Calculated properties

Formula  Space group  System  Theory  Remark  Result
tetragonal Ga$_{2}$STe  P4/mmm  under 2 GPa pressure  AM05  -  density of states within about 0.2 eV of the Fermi level 0.310 states/eV per atom; mean Fermi velocity 9.579 10⁵ m/s
Ba3Sn2TiO9  P4/mmm  +0.8% biaxial strain in the (100) plane  PET-MAD-S 1.6+D3(BJ) (machine-learned potential)  -  volume 14 Å³ per atom
Y6CoBr10  P-1  -1% uniaxial strain along [100]  DFT (PBEsol)  doubtful: the cells may differ in a second way, such as a distortion that only some of them made, so their differences needn't come from the stated change  lattice constant b 8.930 Å; lattice constant c 8.884 Å; density 4.576 g/cm³; mean distance to the nearest neighbour 2.736 Å; shortest distance from Co to its first shell of neighbours 2.503 Å; longest distance from Co to its first shell of neighbours 2.621 Å
monoclinic Al$_{3}$As$_{2}$GaP$_{2}$  Pm  under uniaxial strain of +1.6% in the [001] direction  HSE06@PBE  -  calculated smallest direct gap 1.980 eV
cubic TaZn$_{2}$  Fd$\bar{3}$m  under uniaxial strain of -0.5% in the [111] direction  DFT (PBE)  -  density of states at the Fermi level 0.388 states/eV per atom; energy relative to the unstrained cell 0.341 meV/atom; uniaxial stress, positive in tension -1.191 GPa
tetragonal FeGa$_{2}$LaPt  I$\bar{4}$m2  -  DFT (PBE)  -  net moment 0.5 μB per atom
Ga2AlPAs2  Cm  +2% biaxial strain in the (001) plane  PET-OMAD-S (machine-learned potential)  -  volume 22 Å³ per atom
rhombohedral KN$_{2}$O$_{8}$Sb  R$\bar{3}$  -  DFT (PBE)  -  lattice constant a 4.611 Å; lattice constant c 24.09 Å; density 3.558 g/cm³; mean distance to the nearest neighbour 1.553 Å; shortest distance from N to its first shell of neighbours 1.244 Å; longest distance from N to its first shell of neighbours 1.244 Å